Simulation summary

According to r²SCAN+rVV10, polar orthorhombic (Pca21) Hf0.5Zr0.5O2 with Ga on 6.25% of the cation sites and compensating vacancies on 1.56% of the O sites ((111) film at +2% biaxial strain, one quasi-random Hf15Zr15Ga2O63 cell, uniform polarization reversal with oxygen crossing the cation planes, through Pbcm) (remark: this method missed its lab check; real films switch at far lower fields) has an intrinsic Ec from the steepest slope of the path (forward) of 16.0 MV/cm and an intrinsic coercive field from the maximum slope of the switching path, backward of 15.4 MV/cm.